CdMoF6 (R-3) (on the lattice of ZnMoF6) was studied in SevenNet-0 (machine-learned potential) (remark: without LO-TO splitting), where its top optical phonon equals 589 cm⁻¹.
Within DFT-r2SCAN, Sc<sub>2</sub>RuIn (P4/mmm) is found to have a density of states within about 0.2 eV of the Fermi level of 0.316 states/eV per atom, a mean Fermi velocity of 6.280 10⁵ m/s, a Drude plasma energy (mean over directions) of 4.342 eV, a Drude plasma energy (in the basal plane) of 3.763 eV, a Drude plasma energy (along c) of 5.315 eV and a resistivity times mean free path, ρλ (mean over directions) of 17.88 10⁻¹⁶ Ω m².